Formula; Symmetry; Method; Result
Nb3Se; Pm-3n, cubic; WC; average DOS within approximately ±0.2 eV of the Fermi level 0.562 states/eV per atom
PdAgZnAl; F-43m, cubic; r2SCAN; "average DOS within approximately ±0.2 eV of the Fermi level 0.260 states/eV per atom; average Fermi velocity 12.75 10⁵ m/s; Voigt–Reuss–Hill shear modulus 39.46 GPa; E_VRH 108.1 GPa; c11 157.4 GPa; c12 129.5 GPa"